Computed values

## an O vacancy near the interface of amorphous La2O3 on amorphous SiO2, 1.2 Å into the amorphous SiO2 from interface 1, total charge 0, reaction: Si-Si + a free H atom → Si• + H-Si, or a bridge of H
LC-ωPBE results
remark: one path at one site in one model; not checked against measurements
reactant-state energy relative to the neutral site and a H atom in vacuum: -0.02 eV
transition-state energy relative to the neutral site plus a free H atom: 0.06 eV
final-state energy vs. neutral site plus a gas-phase H atom: -1.22 eV

## O-vacancy defect near the interface of an amorphous Al₂O₃ film on amorphous SiO₂, 6.1 Å into the amorphous SiO2 from interface 1, total charge 0, reaction: among the atoms of Si-Si + a free H atom, a step that forms Si-H
LC-ωPBE results
remark: one path at one site in one model; not checked against measurements
reactant-state energy relative to the neutral site and a H atom in vacuum: 0.03 eV
final-state energy vs. neutral site plus a gas-phase H atom: -3.48 eV